Calculated properties

Q: What does DFT-HSE06 give for PtCd in P4/nmm?
A: The computed band gap is 0.00 eV.

Task: estimate the DFT-PBEsol result for Rb2PdH6 in Fm-3m (uniaxial strain ∥ [110]: +1.6%).
Answer: energy relative to the unstrained cell 0.249 meV/atom and uniaxial stress, positive in tension 0.298 GPa

Task: estimate the DFT-r2SCAN result for Y6Zn3AlGa2 in Immm.
Answer: density of states within about 0.4 eV of the Fermi level 0.561 states/eV per atom

Q: What does GFN1-xTB (tight binding) give for wurtzite gallium monophosphide ((10-10) plane strained biaxially by +3.6%)?
A: The energy relative to the unstrained cell is 24.34 meV/atom and the mean in-plane stress, positive in tension is 4.549 GPa.

Q: What does SCAN+rVV10 give for LaSi2NbO8 in I-4 (remark: doubtful)?
A: The mean electron effective mass is 4.23 electron masses.

Q: What does DFT-PBEsol give for TiVAlN in P-6m2 (at the lattice parameters of TiTaAlN)?
A: The resistivity at 300 K is 51.4 μΩ cm.

Task: estimate the DFT (LDA) result for Li3POSe3 in Cm.
Answer: volume 18.3 Å³ per atom

Task: estimate the DFT-PBEsol result for Ti4WRu3 in P4/mmm (remark: without LO-TO splitting).
Answer: highest zone-center phonon frequency 364 cm⁻¹

Task: estimate the PET-OMAD-S+D3(BJ) (machine-learned potential) result for Ba6ZrS8 in Fm-3m.
Answer: shear modulus (Hill average) 25.19 GPa, Young's modulus (Hill average) 64.27 GPa, elastic constant C11 105.0 GPa, elastic constant C12 19.17 GPa, elastic constant C44 17.35 GPa and Poisson's ratio (Hill average) 0.276

Q: What does MS0 give for ordered Cs0.5Li0.5I in P4/nmm?
A: The hole mass (harmonic mean over directions) is 0.693 m_e.

As measured, CuGaSe2 (chalcopyrite, I-42d) at ambient pressure has a band gap of 1.73 eV (low temperature).
Task: estimate the r2SCAN0 result for chalcopyrite CuGaSe2 in I-42d (at 2 GPa).
Answer: computed smallest direct gap 2.354 eV

Q: What does rVV10 give for SnMoS4 in Cm?
A: The lattice constant a is 11.78 Å, the lattice constant b is 3.442 Å, the lattice constant c is 6.425 Å, the density is 4.436 g/cm³, the mean distance to the nearest neighbour is 2.469 Å and the β of the conventional cell is 99.69 °.